Computed values

In2B2PAs3 (#8) was studied in HSE12s, where its computed minimum vertical band gap equals 0.379 eV and its directionally averaged hole effective mass (harmonic mean) equals 0.196 m_e.
A sheet of Zr3TiS8 was studied in HISS, where its ionization energy equals 7.39 eV.
Within r²SCAN, the (100) surface of Sr2In3Bi2 (C2/m) (11.2 Å film) is found to have a nearest-neighbor distance averaged over all atoms of 3.206 Å, a z_max − z_min of the slab's atomic positions of 9.606 Å and a minimum atomic pair distance r_min of 3.076 Å.
Within r²SCAN, the (1 1 0) Ta5Rh4Pd surface (#123) (t_film = 8.0 Å) is found to have a nearest-neighbor distance averaged over all atoms of 2.655 Å, a z_max − z_min of the slab's atomic positions of 5.989 Å and a minimum atomic pair distance r_min of 2.530 Å.
Within r²SCAN, the neutral V_{Br} defect (site 2 of 2) in NaLi2BiBr6 (#146) (40-atom supercell, referenced to the pure elements) is found to have an E_form of 2.65 eV.
Within GGA-PBEsol, the Fe_{Co} defect in SrCo2Ga3 (#63) (1 of 8 replaced) (remark: doubtful: it relaxed to a cell whose proportions differ from the given one's by over 8%) is found to have a N(E) within ~0.4 eV of EF of 0.736 states/eV per atom, a degree of spin polarisation around EF of -9.03 %, a cell spin magnetic moment of 2.203 Bohr magnetons and a largest local magnetic moment (spin contribution) of 1.746 Bohr magnetons.
Within r2SCAN+rVV10, Pd substituting for Ir in IrCoNi2Al4 (R-3m) (1 in 4) is found to have a N(E) within ~0.4 eV of EF of 0.360 states/eV per atom, a degree of spin polarisation around EF of -16.99 %, a cell spin magnetic moment of 7.095 Bohr magnetons and a largest local magnetic moment (spin contribution) of 1.283 Bohr magnetons.
Y4Lu4C3N (#12) was studied in GGA-PBEsol, where its ΔEf equals -0.58 eV per atom.
Within HSE, the neutral v_{Se} defect in a sheet of HfVS2Se2 (periodic cell with 36 atoms) is found to have a N(E) within ~0.4 eV of EF of 0.016 states/eV per atom, a cell spin magnetic moment of 8 Bohr magnetons and a largest local magnetic moment (spin contribution) of 1.523 Bohr magnetons.
Within r2SCAN+D3(BJ)-ATM, ScPoBr (#59) is found to have an electron band mass of 1.01 m_e.
Within EV93, a film with its surfaces parallel to the (100) planes of CaPd4In2 (roughly 8 angstroms thick, using the ordered phase's crystallographic axes, outermost indium atoms replaced by gallium) (remark: doubtful) is found to have a N(E) within ~0.2 eV of EF of 0.493 states/eV per atom.
Within r²SCAN, La2YAlO6 (P21/c) (remark: doubtful) is found to have an electron band mass of 2.28 m_e.
Within HSE, Co substituting for Rh in BaRhZn2 (R3m) (1 in 8) is found to have a N(E) within ~0.4 eV of EF of 0.440 states/eV per atom.
A film with its surfaces parallel to the (11-20) planes of AuBi2As (roughly 10 angstroms thick, using the ordered phase's crystallographic axes, outermost gold atoms replaced by silver) was studied in GGA-PBEsol, where its nearest-neighbor distance averaged over all atoms equals 2.825 Å, its height difference Δz between the highest and lowest atoms equals 8.305 Å and its nearest-neighbour distance from a substitution site to the rest of the slab equals 2.885 Å.
In2Ta2CO7 (#2) (short dopant–dopant distance) was studied in r2SCAN+D3(BJ) (remark: doubtful: it includes the strain energy of another functional's geometry), where its E(pair) − E(isolated defects) equals -5.199 eV.
Within HSE, the (1 0 0) LaAuAgGe2 surface (#119) (t_film = 4.4 Å) is found to have a computed band gap Eg of 0.00 eV.
the (1 0 0) LaPtGa2Al surface (#44) (t_film = 8.5 Å) was studied in BEEF-vdW (remark: doubtful: it includes the strain energy of another functional's geometry), where its surface energy per unit area equals 1.17 J m-2.
Ta2WMoO11 (#160) was studied in HSE (remark: doubtful: it includes the strain energy of another functional's geometry), where its ΔEf equals -2.45 eV per atom.
Within GGA-PBEsol, the (1 1 0) Ca2NiCuSn4 surface (#38) (t_film = 7.8 Å) is found to have a work function of 3.88 eV.
Within r²SCAN, Ge substituting for Bi in Ba2Bi2O2Se3 (C2/m) (1 in 6) is found to have a cell parameter a of 14.00 Å, a unit cell dimension b of 4.167 Å, a c of 9.953 Å, a mean distance between the dopant and the closest atom of 1.776 Å and a relative change in mean atomic volume of -1.303 %.
Within MS0, an atomically thin sheet of ThNAt (#129) (3L) is found to have a computed band gap Eg of 2.84 eV.
Within DFT-LDA, the (1 0 0) MnIr2Ni6 surface (#2) (t_film = 8.6 Å) (remark: not the ground state) is found to have a N(E) within ~0.2 eV of EF of 1.952 states/eV per atom, a degree of spin polarisation around EF of -13.82 % and a largest local magnetic moment (spin contribution) of 2.923 Bohr magnetons.
ScBiFe2O6 (Amm2) was studied in DFT-LDA (remark: not the ground state), where its largest local magnetic moment (spin contribution) equals 3.880 Bohr magnetons.
Within GGA-PBEsol, β′-Mg9Si5 is found to have a ΔEf of -0.13 eV per atom.